Crystal & Space group & Functional & G$_{Hill}$ [GPa] & VRH Young's modulus [GPa] & Energy relative to the Pm$\bar{3}$m phase [meV per atom] & ν$_{VRH}$ & v$_{L}$ (polycrystal) [km s⁻¹] & Aggregate shear-wave velocity V$_{S}$ [km s⁻¹] \\
\hline
Fe$_{3}$As & #194 & MACE-MPA-0 (machine-learned potential) & 22.31 & 62.96 & 8.03 & 0.411 & 4.144 & 1.612 \\